We ran PBEsol on InGa6Sb5As2 in R3m (-1.5% biaxial strain in the (0001) plane) and found that its DOS within ~0.4 eV of EF is 0.045 states/eV per atom, its strain energy per atom is 5.063 meV per atom and its ⟨σ∥⟩ (tension positive) is -1.917 GPa.

When CuHfN2 in I41/amd is calculated with PET-MAD-S 1.6 (machine-learned potential) (remark: without LO-TO splitting), the highest-frequency Γ mode without LO–TO splitting is 657 1/cm.

When Cu2CdGeSeS3 in P1 (50% unlike-species pairs, P1 ordering) is calculated with AK13, the electron effective mass is 0.25 m_e.

We ran PET-MAD-S 1.6 (machine-learned potential) on V9Nb2 in C2/m and found that its average volume per atom is 14.4 Å³/atom.

We ran GAM on TiSe in Pnma (-3.6% biaxial strain in the (001) plane, other dimensions held) and found that its DOS within ~0.2 eV of EF is 0.475 states/eV per atom, its strain energy per atom is 35.95 meV per atom and its ⟨σ∥⟩ (tension positive) is -8.761 GPa.

When NbWCo9Cu in R3m is calculated with r2SCAN, the average volume per atom is 11.5 Å³/atom.

We ran r²SCAN+rVV10+SOC on C10Br8N2 in P21/c (remark: doubtful) and found that its electron effective mass is 2.33 m_e.

When In2Cu2BiSb in P-4m2 (at 4 GPa) is calculated with PBEsol (remark: doubtful: the k-mesh, or the interpolation on it, may be too coarse), the DOS within ~0.2 eV of EF is 0.484 states/eV per atom.